DFT results

DFT-PBEsol predicts that a nitrogen-for-oxygen substitution (NO) (next to 2 Pb) in orthorhombic K2PbO3 (potassium metaplumbate) (Cmc2_1) (1 in 18) has a total spin moment per cell of 1 Bohr magnetons and a largest single-site spin moment (m_max) of 0.779 Bohr magnetons.

DFT-PBEsol predicts that a silicon-for-vanadium substitution (Si_V) in tetragonal GdVO4 (gadolinium orthovanadate) (I4_1/amd) (1 in 6) has a total spin moment per cell of 41 Bohr magnetons and a largest single-site spin moment (m_max) of 6.871 Bohr magnetons.

DFT-PBEsol gives the neutral sodium vacancy (VNa) (site 2 of 3) in monoclinic sodium plutonium oxide (Na5PuO6) (C2/m) (36-atom cell) a total spin moment per cell of 2 Bohr magnetons and a largest single-site spin moment (m_max) of 0.966 Bohr magnetons.

WC gives an arsenic-for-sulfur substitution (AsS) (site 1 of 3) in hexagonal digallium trisulfide (P6_1) (1 in 18) a total spin moment per cell of 0.950 Bohr magnetons and a largest single-site spin moment (m_max) of 0.440 Bohr magnetons.

r2SCAN+rVV10 gives the neutral strontium vacancy (VSr) in triclinic SrGe2O5 (P-1) (48-atom cell) a total spin moment per cell of 2 Bohr magnetons and a largest single-site spin moment (m_max) of 0.708 Bohr magnetons.

AM05 gives the neutral lanthanum vacancy (VLa) (site 2 of 2) in orthorhombic lanthanum scandium oxide (La3ScO6) (Amm2) (30-atom cell) (remark: doubtful) a total spin moment per cell of 3 Bohr magnetons.

DFT-r2SCAN gives As substituting for C (site 5 of 8) in Zr3Si5C8 (P3m1) (1 in 24) a total spin moment per cell of 1 Bohr magnetons and a largest single-site spin moment (m_max) of 0.146 Bohr magnetons.

r2SCAN+rVV10 gives neutral antisite indium on the phosphorus sublattice (InP) (site 1 of 3) in trigonal Al2In4P3As3 (P3m1) (48-atom cell) (remark: doubtful) a total spin moment per cell of 0.139 Bohr magnetons and a largest single-site spin moment (m_max) of 0.019 Bohr magnetons.